Simulation summary

shorted capacitor of polar (Pca21) Hf0.5Zr0.5O2 (001) on Ti-ended TiN(111) and under Au(111), 8 cation planes thick, ordered alloy, rock-salt TiN and fcc Au strained to fit the film, abrupt single-domain model, polarization counted from cubic fluorite, polarized away from the top interface, planes counted from the interface that the polarization points away from; r2SCAN+rVV10 (remark: not checked against measurements; the film became distorted at an interface); Bader charge averaged over the cations in cation plane 1: 2.60 e; Bader charge averaged over the cations in cation plane 2: 2.67 e; Bader charge averaged over the cations in cation plane 3: 2.68 e; Bader charge averaged over the cations in cation plane 4: 2.68 e; Bader charge averaged over the cations in cation plane 5: 2.68 e; Bader charge averaged over the cations in cation plane 6: 2.66 e
a shorted capacitor of polar (Pca21) HfO2 (001) between Mo(110) electrodes, 8 cation planes thick, bcc Mo strained to fit the film, abrupt single-domain model, polarization counted from cubic fluorite, polarized from bottom to top, with one O moved from the film's outermost layer into the electrode at the bottom interface, one per 79 Å², neutral cell, planes counted from the interface that the polarization points away from; r2SCAN+rVV10 (remark: not checked against measurements); Bader charge averaged over the cations in cation plane 1: 2.40 e; Bader charge averaged over the cations in cation plane 2: 2.65 e; Bader charge averaged over the cations in cation plane 3: 2.65 e; Bader charge averaged over the cations in cation plane 4: 2.66 e; Bader charge averaged over the cations in cation plane 5: 2.66 e; Bader charge averaged over the cations in cation plane 6: 2.66 e